DFT results

With DFT-r2SCAN, we obtain for Au3AgSn3 in Cm, no. 8 (biaxially strained by +1% in the (100) plane) a strain component in the direction normal to (100) of -1.321 %.
With DFT-r2SCAN, we obtain for Ni3PdPt4Pb4 in I4mm, no. 107 (biaxially strained by -3% in the (100) plane) a strain component in the direction normal to (100) of 4.497 %.
Calculations on C8H6N2O2Se4 in P-1, no. 2 (biaxially strained by -0.8% in the (100) plane) with r2SCAN+D3(BJ) yield a strain component in the direction normal to (100) of 1.309 %.
With DFT-r2SCAN, we obtain for Ag2In2GaSn3 in C222 (-1% biaxial strain in the (100) plane) (remark: doubtful: the k-mesh, or the interpolation on it, may be too coarse) a strain component in the direction normal to (100) of 1.563 %.